Computed values

According to DFT (PBEsol), Li2VSe2 (space group P-4m2) (no spin) has a theoretical energy gap of 0.00 eV.